Simulation summary

BaLaGa3O7 (Cmm2, No. 35), neutral vacant oxygen site by HSE06 => vacancy-induced change in total magnetic moment 0.00 Bohr magnetons